DFT results

[r2SCAN] monoclinic ZrMo2O8 (zirconium molybdate) in C2/c, -0.8% [010] uniaxial strain: min. optical phonon freq. at Γ (imag. as negative) = 65.49 1/cm, one-third of the trace of the high-frequency dielectric tensor = 4.578, long-wavelength refractive index n∞ averaged over polarisation directions = 2.140
[PBEsol] monoclinic CdSnS2 in C2/m, +1.2% (001) biaxial strain: min. optical phonon freq. at Γ (imag. as negative) = 62.32 1/cm
[HSE06] rhombohedral InRhF6 in R-3: min. optical phonon freq. at Γ (imag. as negative) = 124.8 1/cm
[PET-OMAD-S (machine-learned potential)] rhombohedral In2Ga2PAs3 in R3m, pressurized to 1 GPa: min. optical phonon freq. at Γ (imag. as negative) = 34.82 1/cm
[r2SCAN] monoclinic NbP2 (niobium diphosphide) in C2/m: min. optical phonon freq. at Γ (imag. as negative) = 173.8 1/cm
[PBEsol] trigonal CaFe2As2 (Ca122) in P-3m1 (remark: not the ground state): min. optical phonon freq. at Γ (imag. as negative) = 108.5 1/cm
[PBEsol] tetragonal ZnBeSe2 in I-42d, +1.5% shear deformation between [110] and [001]: min. optical phonon freq. at Γ (imag. as negative) = 84.83 1/cm, one-third of the trace of the high-frequency dielectric tensor = 6.728, long-wavelength refractive index n∞ averaged over polarisation directions = 2.594
[PBEsol] monoclinic In3AlAs4 in Pm, same cell size and shape as In3AlSb4: min. optical phonon freq. at Γ (imag. as negative) = 49.22 1/cm
[PBEsol] Cu5InAl4 in P4/mmm: min. optical phonon freq. at Γ (imag. as negative) = 32.77 1/cm
[PET-OMat-S (machine-learned potential)] CaCuIn2 in Cmcm, at 1 GPa: min. optical phonon freq. at Γ (imag. as negative) = 66.20 1/cm
[HSE06] tetragonal Hf2CuRh in P4/mmm: min. optical phonon freq. at Γ (imag. as negative) = 73.30 1/cm
[HISS] tetragonal YLuV2O8 in I-4m2: min. optical phonon freq. at Γ (imag. as negative) = 108.8 1/cm
[HSE06] rhombohedral CsIO3 (cesium iodate) in R3m: min. optical phonon freq. at Γ (imag. as negative) = 67.05 1/cm
[PBEsol] tetragonal AgHg2AlTe4 in I-42m, pressurized to 1.5 GPa: min. optical phonon freq. at Γ (imag. as negative) = 20.48 1/cm
[PET-MAD-S 1.6 (machine-learned potential)] tetragonal AgCuAl4 in P4/mcc: min. optical phonon freq. at Γ (imag. as negative) = 66.05 1/cm
[PBEsol] orthorhombic Ga3AlP2As2 in Fmm2, +5.4% shear deformation between [010] and [001]: min. optical phonon freq. at Γ (imag. as negative) = 88.15 1/cm